First-principles data

(110) thortveitite-type Mg2As2O7 surface, 15.3-Å-thick slab; PBE+D3(BJ) (remark: doubtful: it includes the strain energy of another functional's geometry); surface formation energy 0.75 J m-2
ordered Sn0.5Si0.5O2 (No. 20); PBE; directionally averaged hole effective mass (harmonic mean) 4.043 m_e; VRH shear modulus G 17.27 GPa; Young's modulus (Voigt–Reuss–Hill average) 35.92 GPa
ZrHf2Se3Te3 (No. 8); PBE+D3(BJ); ΔH_f -1.08 eV atom⁻¹
(010) AlInO3 surface (No. 9), 9.1-Å-thick slab; PBEsol; average nearest-neighbour interatomic distance 1.806 Å; shortest interatomic distance 1.704 Å